DFT results

We ran r2SCAN+rVV10 on monoclinic C2H9N4O4As (space group Cc, no. 9) (remark: doubtful) and found that its me* is 2.74 m0.
We ran r2SCAN on cubic BiTiBaNaO6 (space group F-43m, no. 216) (+0.5% biaxial strain parallel to (001)) (remark: doubtful) and found that its me* is 0.34 m0.
We ran mTASK on rhombohedral LaBaPSe (space group R3m, no. 160) and found that its me* is 0.43 m0.
We ran PBEsol on Ga2Al5P7 (space group R3m) (+1% uniaxial strain along [11-20]) and found that its me* is 0.35 m0.
When tetragonal ordered Cs0.5Rb0.5F2 (space group I4_1/amd, no. 141) is calculated with HSE06 (remark: doubtful), the me* is 3.77 m0.
We ran r2SCAN on HfO2 (space group Pmn21) (remark: doubtful) and found that its me* is 1.12 m0.
We ran PBEsol on AlHfTaO6 (space group P42nm) and found that its me* is 0.99 m0.
When Nb2MoO8 (space group Cmm2) is calculated with SCAN, the me* is 1.48 m0.
We ran PBEsol on monoclinic K3AlP2 (potassium aluminum phosphide) (space group C2/c, no. 15) and found that its me* is 0.31 m0.
We ran PBEsol on trigonal PbSrH2O2ClBr (space group P3m1, no. 156) (under uniaxial strain of +1.6% in the [11-20] direction, other dimensions fixed) and found that its me* is 0.47 m0.
When rhombohedral CH6BF4N3 (space group R3m, no. 160) (at 3 GPa) is calculated with HISS, the me* is 1.86 m0.
When triclinic C17H22O5S (space group P1, no. 1) (at 6 GPa) is calculated with rVV10 (remark: doubtful), the me* is 9.15 m0.
When hexagonal SrLiSb (strontium lithium antimonide) (space group P6_3/mmc, no. 194) is calculated with WC, the me* is 0.31 m0.
When Cs2NaCrI6 (space group P-3m1) is calculated with PBEsol (remark: doubtful), the me* is 1.02 m0.
We ran r2SCAN on orthorhombic AuYOTe (space group Cmme, no. 67) and found that its me* is 0.59 m0.
We ran HISS on C6H12N2S4 (space group P-1) (at 1 GPa) (remark: doubtful) and found that its me* is 0.58 m0.
We ran PBEsol on trigonal BeZnSeTe (space group P3m1, no. 156) and found that its me* is 0.16 m0.
When rhombohedral NaYAg2Cl6 (sodium yttrium silver chloride) (space group R3, no. 146) (at 6 GPa) is calculated with r2SCAN+rVV10, the me* is 0.45 m0.
When monoclinic C2N4O4S3 (space group C2/c, no. 15) (-2% biaxial strain parallel to (001)) is calculated with r2SCAN+rVV10, the me* is 2.59 m0.
We ran r2SCAN on rhombohedral CaSrCsO6Cl (space group R3, no. 146) and found that its me* is 0.81 m0.
We ran PBEsol on rhombohedral IrAsF6 (space group R-3, no. 148) and found that its me* is 0.91 m0.
We ran r2SCAN on orthorhombic GaMg2SbN4 (space group Pmc2_1, no. 26) and found that its me* is 0.18 m0.
We ran MS-B86bl on tetragonal SnZrSi2O8 (space group I-4, no. 82) (+3% biaxial strain parallel to (001), zero out-of-plane strain) and found that its me* is 0.43 m0.
We ran PBEsol on tetragonal SrPb2SnTe4 (strontium lead tin telluride) (space group P4/mmm, no. 123) (+0.75% shear deformation between [110] and [001]) and found that its me* is 0.13 m0.